According to vdW-DF3-opt2, AlB2-type TbB$_{2}$ has a formation energy from the elements of -0.60 eV per atom.
At the hybrid DFT (HSE06) level, chalcopyrite AgInS$_{2}$ shows a calculated bandgap energy of 1.53 eV. In experiments on it, the band gap is 1.9 eV (chalcopyrite, 298 K, low-temperature form).